Computed values

HSE06 hybrid DFT predicts that Y substituting for La (15-fold site) in La2Zn5Sn (space group P21/m) (1 in 8) has a DOS near E<sub>F</sub> (about ±0.4 eV) of 0.364 states/eV per atom.
HSE06 hybrid DFT predicts that Sr3Ca3V4O14 (space group Cmmm) has a DOS near E<sub>F</sub> (about ±0.4 eV) of 0.229 states/eV per atom.
r²SCAN+SOC gives Ta<sub>3</sub>Nb<sub>2</sub>TiC<sub>6</sub> (space group P-1) a DOS near E<sub>F</sub> (about ±0.4 eV) of 0.325 states/eV per atom.
HSE06 hybrid DFT predicts that a Nb atom occupying a Zr lattice site in HfZrAsP (space group P6<sub>3</sub>mc) (1 of 8 replaced) has a DOS near E<sub>F</sub> (about ±0.4 eV) of 0.220 states/eV per atom.
optB88-vdW gives a P atom occupying a Se lattice site (site 2 of 3) in TiMoSe<sub>3</sub>Te (space group P3m1) (1 of 12 replaced) a DOS near E<sub>F</sub> (about ±0.4 eV) of 0.457 states/eV per atom.
DFT (PBEsol) gives a W atom occupying a Zr lattice site in ZrNi<sub>2</sub>Si<sub>2</sub> (space group P4/nmm) (1 of 8 replaced) a DOS near E<sub>F</sub> (about ±0.4 eV) of 0.485 states/eV per atom.
HSE06 hybrid DFT predicts that a Mg atom occupying a Ti lattice site in ZrTiTe<sub>4</sub> (space group P2/m) (1 of 4 replaced) has a DOS near E<sub>F</sub> (about ±0.4 eV) of 0.234 states/eV per atom.
rMS-RPBEl predicts that Zr<sub>8</sub>CN<sub>7</sub> (space group P4/mmm) has a DOS near E<sub>F</sub> (about ±0.4 eV) of 0.297 states/eV per atom.
HSE06 hybrid DFT gives Y<sub>3</sub>Rh<sub>2</sub>AuIn<sub>3</sub> (space group P-62m) a DOS near E<sub>F</sub> (about ±0.4 eV) of 0.503 states/eV per atom.
DFT (PBEsol) predicts that Ba<sub>2</sub>Ga<sub>3</sub>Al<sub>4</sub>Ge (space group P-4m2) (remark: doubtful) has a DOS near E<sub>F</sub> (about ±0.4 eV) of 0.237 states/eV per atom.
DFT (PBEsol) predicts that Mg<sub>4</sub>Pd<sub>3</sub>In (space group P4/mmm) has a DOS near E<sub>F</sub> (about ±0.4 eV) of 0.342 states/eV per atom.
r2SCAN meta-GGA gives iron sesquioxide (space group R-3c) a DOS near E<sub>F</sub> (about ±0.4 eV) of 0.284 states/eV per atom, a near-E<sub>F</sub> spin polarization of -97.53 % and a maximum local spin moment of 0.919 Bohr magnetons. In the lab, Fe2O3 (R-3c) shows an ordered moment of 4.9 μB (α, for Fe, 4.2 K).
HSE06 hybrid DFT predicts that a Rb atom occupying a Ba lattice site in Ba<sub>2</sub>MnO<sub>4</sub> (space group I4/mmm) (1 of 10 replaced) (remark: not the ground state) has a DOS near E<sub>F</sub> (about ±0.4 eV) of 0.150 states/eV per atom, a near-E<sub>F</sub> spin polarization of -62.18 %, a total magnetization of the cell of 16 Bohr magnetons and a maximum local spin moment of 2.684 Bohr magnetons.
OFR2 predicts that a neutral interstitial O atom in Ti<sub>7</sub>CuAl<sub>6</sub> (space group P2/m) (28-atom supercell) has a DOS near E<sub>F</sub> (about ±0.4 eV) of 0.834 states/eV per atom.
DFT-LDA gives a neutral N-on-As antisite in In<sub>2</sub>AlN<sub>2</sub>As (space group Imm2) (30-atom supercell) a DOS near E<sub>F</sub> (about ±0.4 eV) of 0.059 states/eV per atom.
r2SCAN meta-GGA predicts that a neutral interstitial Li atom in Ge<sub>5</sub>Si<sub>2</sub>C (space group Cm) (32-atom supercell) has a DOS near E<sub>F</sub> (about ±0.4 eV) of 0.099 states/eV per atom.
HSE06 hybrid DFT predicts that Pd substituting for Pt (next to 5 Al and 7 Pt) in Pt5Al3 (space group Pbam) (1 in 20) has a DOS near E<sub>F</sub> (about ±0.4 eV) of 0.232 states/eV per atom.
DFT (PBEsol) gives a neutral Au vacancy in Ca2PdAu (space group P4/mmm) (32-atom cell) a DOS near E<sub>F</sub> (about ±0.4 eV) of 0.459 states/eV per atom.
BEEF-vdW predicts that Nb<sub>4</sub>SiC<sub>2</sub> (space group Cmcm) has a DOS near E<sub>F</sub> (about ±0.4 eV) of 0.421 states/eV per atom.
DFT (PBEsol) gives a Ga atom occupying a Zn lattice site in TaIrRhZn (space group I-4m2) (doped with 20% gallium) a DOS near E<sub>F</sub> (about ±0.4 eV) of 0.312 states/eV per atom.
r²SCAN+rVV10 predicts that a Br atom occupying a S lattice site in silver(II) sulphate (space group P-1) (1 of 6 replaced) has a DOS near E<sub>F</sub> (about ±0.4 eV) of 0.321 states/eV per atom.
r²SCAN-L predicts that NbVMo2Pt8 (space group Fmmm) has a DOS near E<sub>F</sub> (about ±0.4 eV) of 0.661 states/eV per atom and an alloy formation enthalpy from the Pmmm parent compounds NbMoPt<sub>4</sub> and VMoPt<sub>4</sub> of -0.913 meV/atom.
DFT (PBEsol) predicts that a neutral Ca vacancy in CaY<sub>6</sub>Se<sub>8</sub> (space group Fm-3m) (60-atom supercell) (remark: doubtful) has a DOS near E<sub>F</sub> (about ±0.4 eV) of 0.387 states/eV per atom.
GFN1-xTB (tight binding) gives a Sb atom occupying a Se lattice site (site 2 of 3) in TaW<sub>3</sub>S<sub>2</sub>Se<sub>6</sub> (space group P-6m2) (doped with 4.17% antimony) a DOS near E<sub>F</sub> (about ±0.4 eV) of 0.391 states/eV per atom.